Task: estimate the DFT (PBEsol) result for ZrTi5 [P-6m2] (at 5 GPa).
Answer: volume 16.9 Å³/atom

Task: estimate the LAK result for Ag3In3SnSb [Pm].
Answer: density of states within about 0.2 eV of the Fermi energy 0.358 states/eV per atom

Q: What does DFT (PBEsol) give for ordered Si0.25Ge0.75C [P-43m] (+3% biaxial strain in the (111) plane, other dimensions held)?
A: The average nearest-neighbor distance is 1.953 Å, the shortest C–neighbor distance in the first coordination shell is 1.913 Å and the maximum first-shell C–neighbour separation r_max is 2.021 Å.

Task: estimate the PBE+U result for Eu2Pd4Bi5 [P2_1/m].
Answer: highest spin magnetic moment among all atomic sites 6.740 Bohr magnetons